compound & symmetry & system & theory & remark & result \\
\hline
MgIr$_{2}$CoC & P4/mmm & - & rev-vdW-DF2 & - & DOS within ~0.2 eV of E$_{F}$ 0.630 states/eV per atom; spin polarization around the Fermi energy 1.60 %; max. atomic spin moment m$_{s}$ 0.385 μB \\
IrNi$_{3}$Ge$_{2}$Si$_{2}$ & Pm & +2.4% axial strain along [001] at fixed cross-section & DFT-r2SCAN & - & DOS within ~0.2 eV of E$_{F}$ 0.283 states/eV per atom; elastic strain energy 5.697 meV per atom; axial stress under uniaxial loading (tensile positive) 5.676 GPa \\
Lu$_{3}$PdNi$_{2}$ & P4/mmm & ε$_{biax}$ = +2% in the (100) plane, all other strains zero & DFT-r2SCAN & - & DOS within ~0.2 eV of E$_{F}$ 0.604 states/eV per atom; elastic strain energy 10.63 meV per atom; average of the two in-plane principal stresses (tension taken as positive) 4.510 GPa \\
CdAg3 & P63/mmc & - & DFT-r2SCAN & - & DOS within ~0.2 eV of E$_{F}$ 0.246 states/eV per atom \\
eta-AuSn$_{4}$ & Ccce & shear strain of +3.6% between the [001] and [100] directions & DFT-PBEsol & - & DOS within ~0.2 eV of E$_{F}$ 0.443 states/eV per atom; elastic strain energy 3.800 meV per atom; stress in shear 1.296 GPa \\
Ni2PtAl3 & P3m1 & - & r2SCAN+rVV10 & - & DOS within ~0.2 eV of E$_{F}$ 0.459 states/eV per atom \\
PbSiGe2 & Amm2 & - & DFT-r2SCAN & - & DOS within ~0.2 eV of E$_{F}$ 0.052 states/eV per atom \\
Mn$_{7}$CuN$_{2}$ & P4/mmm & - & DFT-PBEsol & doubtful: the cell isn't fully relaxed & DOS within ~0.2 eV of E$_{F}$ 0.988 states/eV per atom; spin polarization around the Fermi energy -31.08 %; max. atomic spin moment m$_{s}$ 2.676 μB \\
ScTe$_{2}$ & Immm & uniaxial strain ε = +1.5% along [010] & DFT-HSE06 & - & DOS within ~0.2 eV of E$_{F}$ 0.238 states/eV per atom \\
tetragonal Fe5 Si3 U1 & P4/mmm & - & WC & doubtful & DOS within ~0.2 eV of E$_{F}$ 0.910 states/eV per atom; spin polarization around the Fermi energy -37.28 %; max. atomic spin moment m$_{s}$ 2.267 μB \\
Zr3TiNb2Ge4 & Amm2 & - & BEEF-vdW & - & DOS within ~0.2 eV of E$_{F}$ 0.486 states/eV per atom \\
CsZnBi & P4/nmm & - & PBEsol+D3(BJ) & - & DOS within ~0.2 eV of E$_{F}$ 0.109 states/eV per atom \\